We ran r²SCAN+rVV10 on a free-standing (011) slab of monoclinic (P21/c) Hf<sub>0.5</sub>Zr<sub>0.5</sub>O<sub>2</sub> with 8 cation layers (alternating Hf/Zr layers, 3 substitution(s) of 2 F for one O per 38 Å² cell on each side) (remark: not checked against measurements) and found that its Δd_1,2/d<sub>bulk</sub> (cation layers counted from the higher-vacuum-level face) is 12.4 %, its Δd_2,3/d<sub>bulk</sub> (cation layers counted from the higher-vacuum-level face) is -3.5 %, its Δd_3,4/d<sub>bulk</sub> (cation layers counted from the higher-vacuum-level face) is 1.0 %, its Δd_4,5/d<sub>bulk</sub> (cation layers counted from the higher-vacuum-level face) is -0.8 %, its Δd_5,6/d<sub>bulk</sub> (cation layers counted from the higher-vacuum-level face) is 0.9 % and its Δd_6,7/d<sub>bulk</sub> (cation layers counted from the higher-vacuum-level face) is -3.4 %. When a free-standing (001) slab of monoclinic (P21/c) HfO<sub>2</sub> with 6 cation layers (under -1.5% biaxial strain, clean surfaces) is calculated with r²SCAN+rVV10 (remark: this method missed its lab check), the interlayer relaxation between cation layers 1 and 2 relative to the bulk (numbered from the surface, averaged over both faces) is 1.4 %, the interlayer relaxation between cation layers 2 and 3 relative to the bulk (numbered from the surface, averaged over both faces) is 1.1 % and the interlayer relaxation between cation layers 3 and 4 relative to the bulk (numbered from the surface, averaged over both faces) is 0.9 %. We ran r²SCAN+rVV10 on a free-standing (010) film of 10 cation layers cut from β (C2/m) Ga2O3 (indexed on a 12.2 × 3.0 × 5.8 Å cell, bare) (remark: this method missed its lab check) and found that its interlayer relaxation between cation layers 1 and 2 relative to the bulk (numbered from the surface, averaged over both faces) is 14.3 %, its interlayer relaxation between cation layers 2 and 3 relative to the bulk (numbered from the surface, averaged over both faces) is -3.2 %, its interlayer relaxation between cation layers 3 and 4 relative to the bulk (numbered from the surface, averaged over both faces) is 2.1 %, its interlayer relaxation between cation layers 4 and 5 relative to the bulk (numbered from the surface, averaged over both faces) is -1.3 % and its interlayer relaxation between cation layers 5 and 6 relative to the bulk (numbered from the surface, averaged over both faces) is 1.0 %. When a free-standing (110) slab of monoclinic (P21/c) ZrO<sub>2</sub> with 8 cation layers (39 Å² surface cell, 5 H<sub>2</sub>O added to each of the top and bottom faces) is calculated with r²SCAN+rVV10 (remark: not checked against measurements), the interlayer relaxation between cation layers 1 and 2 relative to the bulk (numbered from the surface, averaged over both faces) is 2.8 %, the interlayer relaxation between cation layers 2 and 3 relative to the bulk (numbered from the surface, averaged over both faces) is -1.8 %, the interlayer relaxation between cation layers 3 and 4 relative to the bulk (numbered from the surface, averaged over both faces) is 1.9 % and the interlayer relaxation between cation layers 4 and 5 relative to the bulk (numbered from the surface, averaged over both faces) is -0.9 %. We ran r²SCAN+rVV10 on a free-standing (100) film of 8 cation layers cut from anatase (I41/amd) TiO2 (2×1 cell, with 4 HF taken up on each face per 72 Å² cell) (remark: not checked against measurements) and found that its interlayer relaxation between cation layers 1 and 2 relative to the bulk (numbered from the surface, averaged over both faces) is 3.0 %, its interlayer relaxation between cation layers 2 and 3 relative to the bulk (numbered from the surface, averaged over both faces) is -2.2 %, its interlayer relaxation between cation layers 3 and 4 relative to the bulk (numbered from the surface, averaged over both faces) is 2.0 % and its interlayer relaxation between cation layers 4 and 5 relative to the bulk (numbered from the surface, averaged over both faces) is -1.7 %. When a free-standing (10-10) film of 2 cation layers cut from wurtzite (P63mc) ZnO (bare) is calculated with r²SCAN+rVV10 (remark: this method missed its lab check; the film left that phase as it relaxed, and what it became depends on the search), the interlayer relaxation between cation layers 1 and 2 relative to the bulk (numbered from the surface, averaged over both faces) is -5.4 %. We ran r²SCAN+rVV10 on a free-standing (11-20) film of 6 cation layers cut from α (corundum, R-3c) Al2O3 (indexed on a 4.8 × 4.8 × 13.0 Å cell, at +2% biaxial strain, bare) (remark: this method missed its lab check) and found that its interlayer relaxation between cation layers 1 and 2 relative to the bulk (numbered from the surface, averaged over both faces) is -0.8 %, its interlayer relaxation between cation layers 2 and 3 relative to the bulk (numbered from the surface, averaged over both faces) is 0.3 % and its interlayer relaxation between cation layers 3 and 4 relative to the bulk (numbered from the surface, averaged over both faces) is 0.0 %. When a (100)-cut slab of B1-MgO (Fm-3m) with 8 cationic layers and vacuum on both sides (under -2% biaxial strain, clean surfaces) is calculated with r²SCAN+rVV10 (remark: this method missed its lab check), the interlayer relaxation between cation layers 1 and 2 relative to the bulk (numbered from the surface, averaged over both faces) is -0.9 %, the interlayer relaxation between cation layers 2 and 3 relative to the bulk (numbered from the surface, averaged over both faces) is 0.2 %, the interlayer relaxation between cation layers 3 and 4 relative to the bulk (numbered from the surface, averaged over both faces) is -0.1 % and the interlayer relaxation between cation layers 4 and 5 relative to the bulk (numbered from the surface, averaged over both faces) is 0.0 %. When a free-standing GeO<sub>2</sub>(110) thin film (rutile, P42/mnm, 4 cation layers) (2×1 cell, with 2 × (O replaced by 2 F) on each face per 36 Å² cell) is calculated with r²SCAN+rVV10 (remark: not checked against measurements), the interlayer relaxation between cation layers 1 and 2 relative to the bulk (numbered from the surface, averaged over both faces) is 0.2 % and the interlayer relaxation between cation layers 2 and 3 relative to the bulk (numbered from the surface, averaged over both faces) is -0.2 %. When a (11-20) slab in vacuum with 10 cation layers cleaved from bulk wurtzite AlN (space group P6_3mc) (27 Å² surface cell, 4 H<sub>2</sub>O added to each of the top and bottom faces) is calculated with r²SCAN+rVV10 (remark: not checked against measurements), the interlayer relaxation between cation layers 1 and 2 relative to the bulk (numbered from the surface, averaged over both faces) is 2.2 %, the interlayer relaxation between cation layers 2 and 3 relative to the bulk (numbered from the surface, averaged over both faces) is -1.1 %, the interlayer relaxation between cation layers 3 and 4 relative to the bulk (numbered from the surface, averaged over both faces) is 0.6 %, the interlayer relaxation between cation layers 4 and 5 relative to the bulk (numbered from the surface, averaged over both faces) is -0.3 % and the interlayer relaxation between cation layers 5 and 6 relative to the bulk (numbered from the surface, averaged over both faces) is 0.3 %. We ran r²SCAN+rVV10 on a (0001) slab in vacuum with 6 cation layers cleaved from bulk wurtzite GaN (space group P6_3mc) (bare surfaces) (remark: this method missed its lab check) and found that its deviation of the cation interplanar spacing d_1,2 from its bulk value (planes indexed from the surface with positive polarization charge) is 1.3 %, its deviation of the cation interplanar spacing d_2,3 from its bulk value (planes indexed from the surface with positive polarization charge) is -0.5 %, its deviation of the cation interplanar spacing d_3,4 from its bulk value (planes indexed from the surface with positive polarization charge) is -0.5 %, its deviation of the cation interplanar spacing d_4,5 from its bulk value (planes indexed from the surface with positive polarization charge) is -0.3 % and its deviation of the cation interplanar spacing d_5,6 from its bulk value (planes indexed from the surface with positive polarization charge) is 0.5 %.